A surface Ru atom (bonded to 9 Ru, and to Si of the adsorbate; 0.1 Å below the adsorbate-free surface's top heavy atom) beside reacted Si2Cl6 (split into ClSi (on Ru), 3 × Cl (on Ru) and Cl2Si (on Ru)) on clean (0001) surface of ruthenium (coverage 0.99 per nm²) was studied in RPBE ΔSCF on r2SCAN+rVV10 geometries (remark: its lab check passed, but had no case like this; other products may be lower), where its Ru 3d5/2 binding energy (referenced to the Fermi level, calibrated to one measured line) equals 279.61 eV and its Ru 3d5/2 binding energy shift relative to the substrate peak equals -0.39 eV.

Within PBEsol, Sn4Rh (#142) (r2SCAN structure) is found to have a Sharvin conductance per unit area through the (001) plane of 0.318 ×10¹⁵ S/m², a Sharvin conductance per unit area through the (100) plane of 0.348 ×10¹⁵ S/m², a Sharvin conductance per unit area through the (110) plane of 0.361 ×10¹⁵ S/m², a Sharvin conductance per unit area through the (101) plane of 0.355 ×10¹⁵ S/m² and a Sharvin conductance per unit area through the (111) plane of 0.364 ×10¹⁵ S/m².

Within RPBE at r2SCAN's lattice, Sn on Hf's site next to interstitial N in monoclinic HfO2 (P21/c) (charge +2, C1 symmetry, local vibrational mode: the 2nd highest of 2, an asymmetric O-N-O stretch) (remark: its lab check passed, but had no case like this) is found to have a vibrational frequency in the harmonic approximation of 894 1/cm.

Within HISS, the Ni_Si defect in 4H-silicon carbide (#186) (on the hexagonal site of Si, net spin 3 μB at charge -1 and 2 μB at charge -2) (remark: from an extrapolated curve; such barriers missed their lab check, and real ones can be far lower) is found to have an Eb,n (classical, CC diagram, q = -1 before capture) of 0.69 eV.

Within r2SCAN+rVV10, the etch step (*Si)3Si(OH) + H2O(g) → (*Si)2Si(OH)2 + *SiH (H2O breaking the Si-Si back bond) on H-covered Si(111) with one adatom bound to each topmost Si (1.15 nm² cell) is found to have a ΔZPE‡ (relative to the adsorbed state) of -0.12 eV, a zero-point energy correction to the TS energy with respect to the isolated reactants of -0.03 eV, a ZPE correction to the reactant adsorption energy of 0.09 eV and a vibrational zero-point correction to the product energy with respect to the infinitely separated reactants of 0.03 eV.

the oxidation of the Ge–Ge bond in the germanium cluster model GeH2(GeH3)–GeH3 by peracetic acid in aqueous solution (3 further explicit waters, etchant at 1 mol/L, one-step oxidation) was studied in r2SCAN-D4/SMD//B3LYP-D4 (remark: this method missed its lab check; B3LYP-D4 and ωB97M-V disagree, so the saddle may be misplaced; ωB97M-V's barriers for Ge and SiGe are far above those from measured etch rates), where its overall free-energy barrier ΔG‡ (25 °C, largest climb from the reactants or any earlier minimum) equals 98.1 kJ/mol and its log₁₀(k_TST/s⁻¹) per bond (25 °C, [etchant] = 1 M) equals -4.4.

CH4 on Ni-terminated δ-Ni2Si(100), axes b < a < c was studied in RPBE//rev-vdW-DF2 (remark: the same calculation in rev-vdW-DF2 missed its lab check), where its adsorption energy (negative values indicate binding) equals 0.08 eV.

The band of the umbrella of CH3 bonded to Si (2 modes per cell) at the reacting site after the step O-H* + SiMe3Cl → O-SiMe2Cl* + CH4 on amorphous SiO2 with 4.1 OH/nm² (1.5 nm² cell) was studied in r2SCAN+rVV10 (remark: such values missed their lab check in r2SCAN+rVV10; one small patch, and a learned potential made the glass; the product may have lower forms), where its intensity-weighted ⟨ν̃_harm⟩ equals 1278 1/cm and its harmonic vibrational frequency upon H-to-D isotopic substitution equals 1019 1/cm.

Within ωB97M-V//ωB97X-D3(BJ), the unimolecular decomposition of the free HC3N cation to N + CHCC⁺ (parent molecule: cyanoacetylene) (remark: not checked against measurements) is found to have a dissociation energy D_0 of 6.14 eV.

An I atom (bonded to Ti; accepting an H bond from N; one of 4 alike) of intact adsorbed TiI4 on β-Si3N4(0001) surface with 6.0 NH2 and 6.0 NH groups per nm² (coverage 0.67 per nm²) was studied in PBEsol ΔSCF on r2SCAN+rVV10 geometries (remark: not checked against measurements; a bond of the surface opens), where its core-level I 3d5/2 binding-energy shift (relative to I bonded to Ti in gaseous titanium tetraiodide) equals -3.56 eV.

gaseous Zn(NEtMe) (name: (ethylmethylamido)zinc) was studied in ωB97M-V//ωB97X-D3(BJ), where its N 2p character of the vertically ionized orbital equals 76 %, its H 1s character of the vertically ionized orbital equals 18 % and its r_rms (ionized orbital, vertical ionization) equals 1.5 angstrom.

The Mo_Al defect in corundum (alumina) (charge +3, atom: Mo with 6 O at 1.83 to 1.99 Å, part of the defect) was studied in r2SCAN, where its net Bader charge on Mo in the ground state equals 2.85 e.

a Si DB with three O nearest neighbours near the Si(001)/SiO2 interface (model #2) (2.6 Å into the amorphous SiO2 from interface 1, total charge 0, reaction: Si-H + HCl → Si-Cl + H2) was studied in r2SCAN (remark: one path at one site in one model; not checked against measurements), where its ETS − EIS equals 1.95 eV, its reverse barrier equals 2.36 eV and its reaction energy ΔEr (EFS − EIS) equals -0.42 eV.

the wet-etch step in which NH3 in water breaks the Si-O bond of the SiO2 cluster model Si(OH)2F-OSiH3 (3 further explicit waters, etchant at 1 mol/L, associative path) was studied in DLPNO-CCSD(T)/CBS//B3LYP-D4 plus ωB97M-V/SMD solvation (remark: this method missed its lab check), where its reactant-complex free energy at 25 °C, referenced to the free reactants equals 18.1 kJ/mol, its Gibbs energy of activation Δ‡G for TS1 measured from the isolated reactants (formation of the Si-N bond, 25 °C) equals 43.4 kJ/mol, its ΔG of the first intermediate (adduct) vs. separated reactants at 25 °C equals 22.2 kJ/mol, its Gibbs energy of the Si–O bond-forming transition state (TS2) at 25 °C measured from the reactants at infinite separation equals 66.7 kJ/mol, its free energy of intermediate 2 (an adduct) with respect to the isolated reactants at 25 °C equals 67.8 kJ/mol and its relative free energy of TS3 (3 H transfers, 25 °C, isolated reactants = 0) equals 110.3 kJ/mol.

the gas-phase dissociation Mo(EtCp)(NO) → Mo(NO) + EtCp was studied in PBE0-D3(BJ)//ωB97X-D3(BJ) (remark: not checked against measurements; a ground state's spin is unsure), where its 0 K bond dissociation energy equals 3.51 eV.

a-In-Ga-Zn-O (In:Ga:Zn = 1:3:2) containing an H_i defect (168-atom sample no. 8) was studied in HISS (remark: a learned potential made the glass; not checked against measurements), where its thermodynamic transition level (+1/-1) below EC (most favorable site per charge state, only hydride configurations at q = -1) equals -0.18 eV and its trap depth below EC of the (+1/-1) level, with the energetically preferred site taken for each charge equals 0.26 eV.